a-HfO₂-coated a-SiO₂, Hf atom (bonded to 1 H at 1.83 Å and 6 O at 2.05 to 2.38 Å; bonded to the added H; 0.1 Å into the amorphous SiO2 from the interface) at interstitial H (charge -1; 1.8 Å into the amorphous SiO2 from the interface) in a stack | r2SCAN ΔSCF on HSE06 geometries (remark: atoms' shifts narrowly missed their lab check; one small model of the interface; the frozen core made Hf's shifts 21% too large in test molecules) | Hf 4f chemical shift relative to the same atom in the absence of the defect: -0.89 eV
orthorhombic-phase (100) Hf₀.₅Zr₀.₅O₂ on top of a-SiO₂, Hf atom (bonded to 1 H at 1.96 Å and 6 O at 1.97 to 2.80 Å; bonded to the added H; 1.3 Å into the orthorhombic Hf0.5Zr0.5O2 from the interface) at an O vacancy with added 2 H (charge 0; 0.3 Å into the amorphous SiO2 from the interface) in a stack | r2SCAN ΔSCF on HSE06 geometries (remark: atoms' shifts narrowly missed their lab check; one small model of the interface; the alloy is an ordered stand-in; atoms move off their sites; the frozen core made Hf's shifts 21% too large in test molecules) | Hf 4f core-level binding-energy shift relative to the mean line inside the defect-free orthorhombic Hf₀.₅Zr₀.₅O₂: -0.29 eV